ωB97M(2)//PBE0-D3(BJ) predicts that the gas-phase reaction SeMe(OtBu) → SeMe + OtBu (remark: not checked against measurements) has a bond dissociation enthalpy (BDE) at 298 K of 234.5 kJ mol⁻¹.
ωB97M-V//PBE0-D3(BJ) predicts that the gas-phase reaction Nb(O)Et3 → Nb(O)Et2 + Et (remark: not checked against measurements) has a bond dissociation enthalpy (BDE) at 298 K of 254.8 kJ mol⁻¹, a Gibbs free energy change of the reaction at 298 K and 1 bar of 208 kJ mol⁻¹, a Gibbs free energy change of the reaction at 500 K and 1 bar of 173 kJ mol⁻¹ and a Gibbs free energy change of the reaction at 700 K and 1 bar of 139 kJ mol⁻¹.